Calculated properties

LAK on r²SCAN geometries gives an O atom (bonded to 1 In and 2 Ga; 3.28 Å from the defect) at interstitial H (charge -1; as H on metal; nearest metals In at 1.9 Å, In at 2.3 Å, Ga at 3.0 Å, Ga at 3.1 Å and In at 3.2 Å) in amorphous In-Ga oxide (In:Ga = 2:1) (remark: such values missed their lab check; a learned potential made the glass; usually not the lowest form at this charge) a quadrupole coupling C_Q of ¹⁷O of 5.63 MHz. r²SCAN with semicore states gives an O atom (bonded to 1 In and 3 Zn at 1.95 to 2.13 Å) in amorphous indium zinc oxide with an atomic In:Zn ratio of 1:5 (quenched, defect-free, sample ID 5) (remark: such values missed their lab check; a learned potential made the glass) a quadrupole coupling C_Q of ¹⁷O of -2.46 MHz. r²SCAN with semicore states gives an O atom (bonded to 2 Ga and 2 Zn at 1.91 to 2.10 Å) in amorphous mixed oxide of indium, gallium and zinc in the atomic proportions 1:1:4 (quenched, defect-free, sample ID 6) (remark: such values missed their lab check; a learned potential made the glass) a quadrupole coupling C_Q of ¹⁷O of 1.64 MHz. DFT-r2SCAN gives an O atom (bonded to 1 In and 2 Ga; 3.04 Å from the defect) at an O vacancy (charge 0; the missing O was bonded to 1 In and 2 Ga; nearest metals Ga at 1.4 Å, In at 1.7 Å, Ga at 2.6 Å, Ga at 3.5 Å and Ga at 3.5 Å) in amorphous indium gallium oxide with an atomic In:Ga ratio of 1:5 (remark: such values missed their lab check; a learned potential made the glass; includes a lasting rearrangement of the glass) a quadrupole coupling C_Q of ¹⁷O of 4.65 MHz and a field-gradient asymmetry η of 0.42. DFT-r2SCAN predicts that an O atom (bonded to 3 In; 3.61 Å from the defect) at an O vacancy (charge 0; the missing O was bonded to 3 In; nearest metals In at 2.1 Å, In at 2.2 Å, In at 2.8 Å, In at 3.6 Å and In at 3.6 Å) in amorphous mixed oxide of indium, gallium and zinc in the atomic proportions 10:1:1 (remark: such values missed their lab check; a learned potential made the glass; it may ionize in a larger cell; includes a lasting rearrangement of the glass) has a quadrupole coupling C_Q of ¹⁷O of 5.00 MHz and a field-gradient asymmetry η of 0.58. HSE06 on r²SCAN geometries gives an O atom (bonded to 3 In and 1 Zn; 3.12 Å from the defect) (the lower in coupling of 2 such) at an O vacancy holding one H (charge -1; as H on metal; the missing O was bonded to 2 In and 2 Zn; nearest metals Zn at 1.8 Å, Zn at 1.9 Å, In at 2.1 Å, In at 2.6 Å and Zn at 3.7 Å) in amorphous mixed oxide of indium, gallium and zinc in the atomic proportions 3:1:1 (remark: such values missed their lab check; a learned potential made the glass; it may ionize in a larger cell; metals trap two of the electrons, and in HSE06 such forms are almost never as stable as charge +1) a quadrupole coupling C_Q of ¹⁷O of -0.91 MHz. HSE06 on r²SCAN geometries gives an O atom (bonded to 3 Ga; 2.69 Å from the defect) at an O vacancy holding two H (charge 0; as two H on metals; the missing O was bonded to 3 Ga; nearest metals Ga at 1.8 Å, Ga at 1.9 Å, Ga at 2.0 Å, Ga at 2.8 Å and Ga at 3.2 Å) in Ga2O3 (amorphous) (remark: such values missed their lab check; a learned potential made the glass) a quadrupole coupling C_Q of ¹⁷O of 6.50 MHz. LAK on r²SCAN geometries gives an O atom (bonded to 3 In and 1 Zn; 3.30 Å from the defect) at an O vacancy with one H 2.3 Å away (charge -1; as H on metal; the missing O was bonded to 1 In and 2 Ga; the metals nearest to the vacant site are Ga at 1.7 Å, In at 1.7 Å, Ga at 2.2 Å, Zn at 3.2 Å and In at 3.2 Å) in amorphous mixed oxide of indium, gallium and zinc in the atomic proportions 2:1:1 (remark: such values missed their lab check; a learned potential made the glass; it may ionize in a larger cell; metals trap two of the electrons, and in HSE06 such forms are almost never as stable as charge +1) a quadrupole coupling C_Q of ¹⁷O of -2.78 MHz. LAK on r²SCAN geometries gives an O atom (bonded to 3 Zn; 3.63 Å from the defect) at interstitial H (charge -1; as a hydroxyl; nearest metals Zn at 2.4 Å, Zn at 2.5 Å, Zn at 2.6 Å, Zn at 2.6 Å and Zn at 2.8 Å) in amorphous Ga-Zn oxide (Ga:Zn = 1:5) (remark: such values missed their lab check; a learned potential made the glass; it may ionize in a larger cell; metals trap two of the electrons, and in HSE06 such forms are almost never as stable as charge +1; includes a lasting rearrangement of the glass) a quadrupole coupling C_Q of ¹⁷O of 3.21 MHz. LAK on r²SCAN geometries predicts that an O atom (bonded to 4 Zn; 3.99 Å from the defect) at an O vacancy holding one H (charge +1; as H on metal; the missing O was bonded to 3 Zn; nearest metals Zn at 1.7 Å, Zn at 1.8 Å, Zn at 2.7 Å, Zn at 2.9 Å and Zn at 3.2 Å) in amorphous indium zinc oxide with an atomic In:Zn ratio of 1:2 (remark: such values missed their lab check; a learned potential made the glass) has a quadrupole coupling C_Q of ¹⁷O of 1.70 MHz. LAK on r²SCAN geometries gives an O atom (bonded to 2 Ga and 1 Zn; 2.89 Å from the defect) at an O vacancy (charge 0; the missing O was bonded to 1 Ga and 3 Zn; nearest metals Zn at 1.6 Å, Ga at 1.6 Å, Zn at 1.8 Å, Ga at 3.0 Å and Zn at 3.0 Å) in amorphous gallium zinc oxide with an atomic Ga:Zn ratio of 1:1 (remark: such values missed their lab check; a learned potential made the glass) a quadrupole coupling C_Q of ¹⁷O of 4.67 MHz. r²SCAN with semicore states predicts that an O atom (bonded to 1 In and 2 Ga at 1.83 to 2.07 Å) in amorphous indium gallium oxide with an atomic In:Ga ratio of 1:2 (quenched, defect-free, sample ID 7) (remark: such values missed their lab check; a learned potential made the glass) has a quadrupole coupling C_Q of ¹⁷O of 5.95 MHz. HSE06 on r²SCAN geometries gives an O atom (bonded to 3 Ga; 3.01 Å from the defect) at interstitial H (charge +1; as a hydroxyl; nearest metals Ga at 2.4 Å, Ga at 2.4 Å, Ga at 2.4 Å, Ga at 2.5 Å and Ga at 2.9 Å) in amorphous Ga-Zn oxide (Ga:Zn = 5:1) (remark: such values missed their lab check; a learned potential made the glass) a quadrupole coupling C_Q of ¹⁷O of 5.75 MHz. LAK on r²SCAN geometries gives an O atom (bonded to 2 Ga and 1 Zn; 2.81 Å from the defect) at an O vacancy holding two H (charge 0; as two H on metals; the missing O was bonded to 2 Ga and 1 Zn; nearest metals Ga at 1.8 Å, Ga at 1.9 Å, Zn at 2.5 Å, Ga at 2.6 Å and Zn at 3.2 Å) in amorphous mixed oxide of indium, gallium and zinc in the atomic proportions 1:3:6 (remark: such values missed their lab check; a learned potential made the glass) a quadrupole coupling C_Q of ¹⁷O of 4.60 MHz. HSE06 on r²SCAN geometries gives an O atom (bonded to 2 Ga and 1 Zn; 3.59 Å from the defect) at interstitial H (charge -1; as a hydroxyl; nearest metals Ga at 2.3 Å, Zn at 2.6 Å, Ga at 2.6 Å, In at 2.8 Å and Zn at 2.9 Å) in amorphous mixed oxide of indium, gallium and zinc in the atomic proportions 1:4:1 (remark: such values missed their lab check; a learned potential made the glass; metals trap two of the electrons, and in HSE06 such forms are almost never as stable as charge +1; includes a lasting rearrangement of the glass) a quadrupole coupling C_Q of ¹⁷O of 4.82 MHz. DFT-r2SCAN predicts that an O atom (bonded to 1 In, 1 Ga and 1 Zn; 3.49 Å from the defect) at an O vacancy holding one H (charge -1; as H on metal; the missing O was bonded to 1 In, 2 Ga and 1 Zn; nearest metals Ga at 1.5 Å, Zn at 1.7 Å, In at 2.4 Å, Ga at 2.5 Å and Ga at 2.9 Å) in InGaZnO4 (amorphous) (remark: such values missed their lab check; a learned potential made the glass; it may ionize in a larger cell; metals trap two of the electrons, and in HSE06 such forms are almost never as stable as charge +1) has a quadrupole coupling C_Q of ¹⁷O of 5.42 MHz and a field-gradient asymmetry η of 0.45.